Calculated properties

chromium sesquisulfide (R3̄), constrained to the Cr₂Se₃ lattice by DFT-PBEsol → maximum local spin moment 3.150 μB; vs experiment: unstrained Cr2S3 (β, R-3): ordered moment 1.72 μB (for Cr, 4.2 K, Cr I site)
anatase TiO2 (I41/amd), +3% biaxial strain in the (001) plane by PET-MAD-S 1.6 (machine-learned potential) → energy difference ΔE with respect to the unstrained lattice 17.90 meV/atom, mean biaxial stress (tension positive) 8.363 GPa